DFT results

monoclinic ZrO2, Ga substituting for Zr neighboring Hf substituting for Zr, charge 0, spin 1/2, about C1 symmetry, nucleus: Zr with 7 O at 2.03 to 2.28 Å, 2.28 Å from the atom with the most spin; r²SCAN on HSE06 geometries (remark: a lower, rearranged state exists; the isotropic part is numerically unsure by about 3 MHz; the isotropic part lacks core polarization; in a test radical the isotropic part was over 25% off the all-electron value); isotropic ⁹¹Zr HFCC: 9.27 MHz
ordered Hf0.5Zr0.5O2 (#7), Mn substituting for Hf, polar orthorhombic phase, Hf and Zr in alternate (001) planes, charge +1, spin 2, about C1 symmetry, nucleus: Zr with 7 O at 2.02 to 2.33 Å, 3.28 Å from the atom with the most spin; r²SCAN on HSE06 geometries (remark: hardly checked against measurements for such a metal; a state with opposed spins is lower; the ground state is unsure; the isotropic part is numerically unsure by about 3 MHz; the isotropic part lacks core polarization; in a test radical the isotropic part was over 25% off the all-electron value); isotropic ⁹¹Zr HFCC: -3.35 MHz